r²SCAN predicts that Mo2AlCsO8 [No. 164] has an energy of formation of -2.45 eV per atom.
r2SCAN+rVV10 gives Tl3PaSe4 [I-43m] an energy of formation of -0.74 eV per atom.
GGA-PBEsol gives GaCuLa2Si [No. 63] an energy of formation of -0.59 eV per atom.
r2SCAN+rVV10 predicts that BiCs3Cl6 [No. 14] has an energy of formation of -1.94 eV per atom.
r2SCAN+rVV10 predicts that RuTeS [No. 198] has an energy of formation of -0.51 eV per atom.
HSE06+D3 predicts that Bi2Hg5Si4F36 [P-3m1] has an energy of formation of -2.28 eV per atom.
r²SCAN gives Ir3Ru5B4 [No. 160] an energy of formation of -0.20 eV per atom.
GGA-PBE gives Cu2TlS2 [No. 139] an energy of formation of -0.26 eV per atom.
DFT-LDA gives InCuP2S6 [No. 9] an energy of formation of -0.38 eV per atom.
r2SCAN+rVV10 predicts that BaSbS3 [No. 14] has an energy of formation of -1.15 eV per atom.
r²SCAN predicts that AgSbP14 [No. 62] has an energy of formation of -0.04 eV per atom.
vdW-DF-cx gives antifluorite K2PtCl6 [Fm-3m] an energy of formation of -1.39 eV per atom. Experimentally, K2PtCl6 (Fm-3m) has a formation enthalpy of -299.6 kcal/mol.
r²SCAN gives AgTmS2 [No. 109] an energy of formation of -1.55 eV per atom.
r²SCAN gives Ir2CaSi2 [No. 139] an energy of formation of -1.02 eV per atom.
r2SCAN+U predicts that Co2CsO4 [No. 82] has an energy of formation of -1.17 eV per atom.
r²SCAN gives TaSr5KO8 [No. 107] an energy of formation of -2.93 eV per atom.
r²SCAN gives ThZn2Si4O12 [No. 125] an energy of formation of -2.88 eV per atom.
r2SCAN+rVV10 gives Pd3Tl [Pm-3m] an energy of formation of -0.23 eV per atom.
r²SCAN gives Pd2Pr2Ca [No. 12] an energy of formation of -0.62 eV per atom.
r2SCAN+rVV10 gives Ag3Na2RbSb2 [No. 166] an energy of formation of -0.36 eV per atom.
HSE predicts that AlZn2AgS4 [No. 121] has an energy of formation of -0.93 eV per atom.
r2SCAN+rVV10 predicts that SrBNCl2 [No. 164] has an energy of formation of -2.29 eV per atom.
r²SCAN gives Mo2AlTlO8 [No. 164] an energy of formation of -2.25 eV per atom.
r²SCAN gives Cu2CaS2 [No. 164] an energy of formation of -1.10 eV per atom.